Task: estimate the HSE06 ΔSCF on r²SCAN+rVV10 geometries result for a C atom (in C8H20HfN2; bonded to 2 H, N and C; one of 4 alike) of the adsorbed product of the step O-H* + O-Hf(NEt2)3* → (O)2Hf(NEt2)2* + HNEt2 (earlier: Hf(NEt2)4 binds at O-H and loses NEt2 as HNEt2) on amorphous SiO2 with 4.1 OH per nm² (coverage 0.69 per nm²) (remark: its lab check passed, but had no case like this; one small patch, and a learned potential made the glass; the surface is metastable, as it has a lower form; the product may have lower forms).
Answer: C 1s core ionization energy (relative to the vacuum level of the surface with no adsorbate, calibrated using one experimental peak) 290.63 eV